DFT results

At the DFT-HSE06 level, HfTiO4 (Cmmm) shows a calculated band gap E_g of 3.73 eV. As measured, HfTiO4 (orthorhombic, Pbcn) has an optical gap of 3.42 eV (film, annealed, indirect allowed transition, XPS Hf:Ti 0.38:0.62, optical absorption).